First-principles data

* monoclinic hafnium oxide, pair made of C at the O position and Zr at the Hf position, charge +1, spin 1/2, on the O site with 3 Hf at a mean 2.08 Å, about C1 symmetry, nucleus: O with 1 C at 1.45 Å, 2 Hf at 2.21 Å and 1 Zr at 2.22 Å, 1.45 Å from the atom with the most spin: HSE06 isotropic ¹⁷O hyperfine constant A_iso -11.2 MHz, anisotropic part b of the ¹⁷O hyperfine interaction (A∥ = a_iso + 2b) -12.0 MHz, e²qQ/h for ¹⁷O -7.22 MHz, quadrupole asymmetry parameter 0.42, net spin within the atom's Voronoi cell 0.074 electrons, s-orbital spin population in the atom's PAW sphere 0.001 electrons
* diamond-cubic germanium (space group Fd-3m, no. 227), S-vacancy complex, at the measured lattice, charge +1, spin 1/2, about Cs symmetry, nucleus: Ge with 4 Ge at 2.44 to 2.48 Å, 5.85 Å from the atom with the most spin, mean of 2 alike: DD-PBE0 on HSE06 geometries (remark: probably depends on the cell's size; sensitive to the k-mesh) net spin within the atom's Voronoi cell 0.035 electrons
* Sn at the symmetric Σ9 (221)[1-10] tilt GB in Mo (bcc), substituting for Mo, 3.36 solute atoms per nm²: PBEsol + Landauer transport (remark: the same calculation in r2SCAN missed its lab check on pure metals' clean boundaries; may not be converged) solute-induced increase in specific grain boundary resistance 0.2 fΩ m², specific resistance 1.05 fΩ m², mean electron reflection probability 56.4 %, G/A (Landauer) 0.5394 ×10¹⁵ S/m²
* unpassivated clean AlN(10-10) surface, reaction SiH4(g) → SiH3* + H* (dissociative adsorption; SiH3 goes to the Al atom and H to the N atom) at two top atoms that face each other across a trough (bare Al and bare N), 1.23 nm² cell: transition-state theory on HSE06-D3(BJ)//r²SCAN+rVV10 (remark: r2SCAN+rVV10 missed its lab check on barriers) lg(r/s⁻¹) per free surface site, gas → TS, 1 Torr, 1100 °C 3.8, lg(r/s⁻¹) per free surface site, gas → TS, 1 Torr, 1350 °C 3.8, lg(r/s⁻¹) per free surface site, gas → TS, 1 Torr, 1600 °C 3.9, log10(k/s⁻¹) from the adsorbed state at 1100 °C 10.6, log10(k/s⁻¹) from the adsorbed state at 1350 °C 10.9, log10(k/s⁻¹) from the adsorbed state at 1600 °C 11.1
* amorphous In-Ga-Zn oxide (In:Ga:Zn = 1:4:1), O atom (bonded to 3 Ga; 3.65 Å from the defect) at an O vacancy (charge +2; the missing O was bonded to 2 Ga and 1 Zn; nearest metals Ga at 1.6 Å, Ga at 2.4 Å, Zn at 2.7 Å, Ga at 3.0 Å and Ga at 3.5 Å): r2SCAN (remark: not checked against measurements; a learned potential made the glass; includes a lasting rearrangement of the glass; without the cell's charged background, about 0.2 eV higher per unit of positive charge; with the core hole its sign may differ) initial-state ΔBE(O 1s) vs. the O mean in the defect-free film 0.70 eV, initial-state O 1s core-level shift (CLS) from the same atom's binding energy in the pristine structure -0.01 eV
* amorphous Ga2O3 (a-Ga2O3), O atom (bonded to 3 Ga; 3.46 Å from the defect) (the higher in coupling of 2 such) at interstitial H (charge +1; as a hydroxyl; nearest metals Ga at 2.3 Å, Ga at 2.3 Å, Ga at 2.5 Å, Ga at 2.5 Å and Ga at 3.1 Å): r2SCAN (remark: such values missed their lab check; a learned potential made the glass) ¹⁷O quadrupole coupling C_Q (eQV_zz/h) 6.74 MHz, η (EFG) 0.33
* dimerized (100) surface of Si0.5Ge0.5 with (2×1) periodicity and one hydrogen atom adsorbed on each dimer atom, C atom (in C2H5Zn; bonded to 3 H and C) of the adsorbed product of the step Si-H* + ZnEt2 → Si-ZnEt* + C2H6, coverage 0.82 per nm²: r²SCAN+rVV10 (remark: one random arrangement of the alloy; the product may have lower forms) d_C-H 1.09 Å, bonded C–C distance 1.53 Å, height relative to the topmost heavy atom of the surface before adsorption 3.4 Å
* bare (0001)-oriented slab of hexagonal La2O3, Cl atom (bonded to 3 La of the surface) of reacted SiCl4 (split into Cl3Si (on La and O) and Cl (on La)), coverage 0.83 per nm²: r²SCAN ΔSCF on r²SCAN+rVV10 geometries (remark: not checked against measurements; other products may be lower) Cl 2p3/2 binding-energy shift excluding final-state relaxation, relative to Cl bound to Si in gaseous SiCl4 -2.84 eV
* MgO (space group Fm-3m), Nb on Mg's site, charge +2, spin 1/2, about D4h symmetry, nucleus: Nb with 6 O at 2.00 to 2.09 Å, part of the defect and with the most spin: r²SCAN on HSE06 geometries net spin within the atom's Voronoi cell 0.752 electrons
* amorphous In-Ga-Zn oxide (In:Ga:Zn = 4:1:1), O atom (neighbours Ga at 1.80 Å (which has 4 O), Ga at 1.91 Å (5 O), In at 2.08 Å (5 O)), defect-free, quenched sample 6, 1 eV broadening, energy scale calibrated to ZnO's measured peak: r²SCAN with a full core hole (remark: such values missed their lab check; a learned potential made the glass) O K-edge XANES onset energy at σ = 0.25 Mb 532.33 eV, center of mass of the O K-edge XAS spectrum between 528 and 548 eV 538.97 eV, O K-edge XAS peak position (1st of 3 peaks) 534.5 eV, absorption peak position E_peak at the O K edge (peak 2 of 3) 537.6 eV, hν at O K-edge XAS peak 3 of 3 539.5 eV
* gaseous Zr(vinyl)(NMe2)3, name: tris(dimethylamido)(vinyl)zirconium: G0W0@ωB97X-D3(BJ)//ωB97X-D3(BJ) (remark: not checked against measurements) binding energy of occupied level 7, counted from the highest, with levels of like energy grouped 13.0 eV, binding energy of occupied level 8, counted from the highest, with levels of like energy grouped 13.8 eV, binding energy of occupied level 9, counted from the highest, with levels of like energy grouped 14.6 eV, binding energy of occupied level 10, counted from the highest, with levels of like energy grouped 15.0 eV, binding energy of occupied level 11, counted from the highest, with levels of like energy grouped 15.4 eV, binding energy of occupied level 12, counted from the highest, with levels of like energy grouped 15.9 eV
* Zn_6 on O-terminated TiN(111), O filling every site of the next N layer, lowest flat-lying form: r²SCAN+rVV10 (remark: an idealized termination) smallest Zn-Zn separation within the cluster 2.46 Å, distance to the nearest surface O atom 2.16 Å, cluster charge by Bader (QTAIM) partitioning 1.76 e, net spin magnetisation of the cluster by Hirshfeld partitioning 0.0 μ_B, cluster–substrate binding energy excluding the relaxation of the detached cluster (positive = bound) 5.49 eV
* silver at a coherent Σ3 (111)[1-10] twin boundary in face-centered cubic rhodium, substituting for Rh, 5.33 solute atoms per nm²: r2SCAN shortest Ag-Rh contact 2.69 Å, Bader partial charge on the Ag solute 0.05 e, Δδn (normal expansion, relative to clean GB) 0.10 Å
* C interstitial in an Ru(0001)-electroded amorphous Al2O3 stack, 1.1 Å from the electrode's outer plane at interface 1, 10.5×10¹³ per cm²: r2SCAN (remark: one site in one model; only its sign was checked against measurements) ΔΦe, positive for increasing effective work function 0.05 eV
* monoclinic zirconia, pair made of Al at the Zr position and Ge at the Zr position, charge -3, atom: O with 1 Al at 1.90 Å, 1 Ge at 2.01 Å and 1 Zr at 2.09 Å, 1.9 Å from the defect: PBEsol ΔSCF on r²SCAN geometries (remark: such values missed their lab check) O 1s binding energy shift with respect to the corresponding site in the pristine bulk -0.75 eV, O 1s XPS chemical shift vs. the mean of all oxygen sites in the defect-free crystal -0.97 eV
* gas-phase formation of MoO(NH2)3Cl and HCl from MoO(NH2)2Cl2 and NH3 by protonolysis: r²SCAN-D4//ωB97X-D3(BJ) (remark: the same calculation in ωB97M-V missed its lab check on transition metals' reaction enthalpies) ΔH of reaction at 298 K 42.8 kJ mol⁻¹
* cleavage of the Al–N(CH3)2 bond in adsorbed Al(N(CH3)2)Cl2, yielding AlCl2* + N(CH3)2*, on Al/Ru-terminated RuAl(110): harmonic transition-state theory on rev-vdW-DF2 (remark: this method missed its lab check on barriers) log10 k_fwd (s⁻¹) at 200 °C 5.9, log10 k_fwd (s⁻¹) at 300 °C 7.1, log10 k_fwd (s⁻¹) at 400 °C 8.0, base-10 logarithm of the per-site reverse rate constant in s⁻¹ at 300 °C and unit coverages 11.7, log10 of the reactive sticking coefficient at 300 °C 0.0
* gaseous PdCl2(tmeda), name: dichloro(tetramethylethylenediamine)palladium: G0W0@ωB97X-D3(BJ)//ωB97X-D3(BJ) (remark: not checked against measurements) binding energy of occupied level 13, counted from the highest, with levels of like energy grouped 14.9 eV, binding energy of occupied level 14, counted from the highest, with levels of like energy grouped 15.2 eV, binding energy of occupied level 15, counted from the highest, with levels of like energy grouped 16.1 eV, binding energy of occupied level 16, counted from the highest, with levels of like energy grouped 16.7 eV, binding energy of occupied level 17, counted from the highest, with levels of like energy grouped 17.2 eV, binding energy of occupied level 18, counted from the highest, with levels of like energy grouped 17.9 eV
* H-covered GaN(0001) surface, reaction AlCH3(g) + H* → AlH(CH3)* (insertion in a surface bond) at a surface Ga atom, H on three top atoms in four, 1.05 nm² cell: HSE06-D3(BJ)//r²SCAN+rVV10 (remark: not checked against measurements) pre-reaction adsorption energy, negative when bound -3.03 eV, energy of the product relative to the separated reactants -2.56 eV
* surface reaction RhCl(CO)2* → Rh(CO)2* + Cl* over MnP-structured RhSi(011), Si-terminated, axes b < a < c, with a preadsorbed H density of 12.6 per nm², 1.58 nm² cell: RPBE//rev-vdW-DF2 (remark: the layer rearranges into a higher form than its reference, and a lower one may exist) energy of the activated complex relative to the reactant in the gas phase -0.37 eV, TS energy shift, covered minus clean surface, gas-referenced 1.58 eV
* In-Ga-O in the amorphous phase (In:Ga at. ratio 1:1), In atom (bonded to 6 O; to 5 O without the defect; 2.55 Å from the defect) at interstitial H (charge -1; as a hydroxyl; nearest metals Ga at 2.4 Å, In at 2.5 Å, In at 2.6 Å, Ga at 2.6 Å and Ga at 2.8 Å): r2SCAN (remark: such values missed their lab check, which had only other elements; a learned potential made the glass; it may ionize in a larger cell; metals trap two of the electrons, and in HSE06 such forms are almost never as stable as charge +1; includes a lasting rearrangement of the glass) C_Q (e²qQ/h) of ¹¹⁵In 166 MHz, η (EFG) 0.30
* an N vacancy with added F near the interface of Al2SiO5 on GaN(0001), 1.5 Å into the GaN from interface 1, the Ga face, (0001), of GaN against Al2SiO5: HSE06 (remark: one site in one model; its depth differs with its charge; this method missed its lab check) ε(+2/0) − E_VBM, GaN 2.28 eV
* non-crystalline TiSi2O6, one Cl2 molecule, at one cell's lowest site, centred 3.08 Å from the nearest atom of the undisturbed glass, closest contact Cl to Ti 2.97 Å: r²SCAN+rVV10 (remark: not checked against measurements; a learned potential made the glass; for the intact gas, which may also react with the glass) energy of solution from the gas phase (negative if energetically favourable) -0.71 eV, ΔZPE of dissolution 0.02 eV
* In-Ga-O in the amorphous phase (In:Ga at. ratio 1:5), In atom (neighbours O at 2.15, 2.16, 2.16 and 2.23 Å; H at 1.68 Å; nearest metal Ga at 2.87 Å; 1.68 Å from the defect) at an O vacancy holding one H (charge -1; as H on metal; the missing O was bonded to 1 In and 2 Ga; nearest metals Ga at 1.4 Å, Ga at 1.6 Å, In at 2.4 Å, Ga at 2.9 Å and Ga at 3.4 Å): HSE06 on r²SCAN geometries (remark: such values missed their lab check, which had only other elements; a learned potential made the glass; metals trap two of the electrons, and in HSE06 such forms are almost never as stable as charge +1) C_Q (e²qQ/h) of ¹¹⁵In -402 MHz, η (EFG) 0.28
* hydroxylated wurtzite ZnO(10-10), with 3.0 terminal OH, 3.0 bridging OH and 3.0 H2O per nm², O atom (in C9H21O3Ti; bonded to C and Ti; accepting an H bond from O; one of 3 alike) of the adsorbed product of the step O-H* + Ti(OiPr)4 → O-Ti(OiPr)3* + iPrOH, coverage 0.75 per nm²: PBEsol ΔSCF on r²SCAN+rVV10 geometries (remark: not checked against measurements; the product may have lower forms) core-level O 1s binding-energy shift relative to O bonded to C and Ti in gaseous Ti(OiPr)4 -0.59 eV
* Ga-Zn-O in the amorphous phase (Ga:Zn at. ratio 1:5), O atom (bonded to 4 Zn; to 5 Zn without the defect; 2.56 Å from the defect) at an O vacancy (charge 0; the missing O was bonded to 1 Ga and 2 Zn; nearest metals Zn at 1.6 Å, Zn at 1.6 Å, Ga at 2.4 Å, Zn at 2.7 Å and Zn at 2.8 Å): r2SCAN (remark: not checked against measurements; a learned potential made the glass; with the core hole its sign may differ) initial-state ΔBE(O 1s) vs. the O mean in the defect-free film 0.20 eV, initial-state O 1s core-level shift (CLS) from the same atom's binding energy in the pristine structure 0.02 eV
* RhAl (space group Pm-3m), Br trapped at a vacancy of Rh, Br next to 8 Al and 6 Rh: r2SCAN net Bader charge of bromine -1.06 e, Br Bader volume 19.7 Å³
* Mo-terminated A15 Mo3Si(001) / 7 F atoms per nm² / Mo2Si-terminated A15 Mo3Si(001) junction, listed from the bottom up, close-packed rows parallel: r²SCAN + Landauer transport (remark: this method missed its lab check on sharp joins of pure metals; an idealized interface; may not be converged; a lower structure may exist) specific resistance 2.01 fΩ m², mean electron reflection probability 61.8 %, G/A (Landauer) 0.3079 ×10¹⁵ S/m²
* amorphous phase of In-Ga-Zn-O with 2:1:2 cation stoichiometry, O atom (of a hydroxyl; neighbours Zn at 1.94 Å (which has 4 O), In at 2.06 Å (5 O); H at 0.987 Å; 0.99 Å from the defect) at interstitial H (charge +1; as a hydroxyl; nearest metals Zn at 2.5 Å, In at 2.7 Å, Zn at 2.7 Å, In at 2.8 Å and In at 3.5 Å): LAK ΔSCF on r²SCAN geometries (remark: a learned potential made the glass; includes a lasting rearrangement of the glass; without the cell's charged background, about 0.2 eV higher per unit of positive charge) O 1s core-level shift (CLS) from the mean O binding energy in the pristine film 1.64 eV
* gas-phase ion-pair formation e⁻ + CoCp(PF3) → CoCp⁺ + PF3⁻ + e⁻: PBE0-D3(BJ)//ωB97X-D3(BJ) (remark: not checked against measurements) thermodynamic threshold energy at 0 K 8.74 eV
* capacitor at V = 0 (film: wurtzite AlN (0001), both electrodes: TiN (111) with Ti termination), 8 cation planes thick, rock-salt TiN strained to fit the film, abrupt single-domain model, with 1/3 N removed for each outermost cation at its top interface, polarized toward the top interface: PBEsol on r²SCAN+rVV10 geometries (remark: the same calculation in HSE06 missed its lab check; sensitive to spin) n-type SBH (polarization away from the interface) 1.82 eV, electron injection barrier at the electrode to which the polarization points 1.50 eV, φBp at the interface where P points from the electrode into the film 2.40 eV, depth of the valence-band maximum below the electrode Fermi level (P toward the interface) 2.71 eV
* diamond(111) with complete H termination of the top C atoms, one H each, ordered monolayer of the alkyne C10H18 (C-H* + R-C≡CH → C-CH=CHR*, R = octyl), 5.21 molecules per nm², 2 per cell: rev-vdW-DF2 N_gauche in the tails 0 per cell, average number of bonds formed with the substrate 1 per molecule, mean bond length from the molecule's C to the surface's C 1.53 Å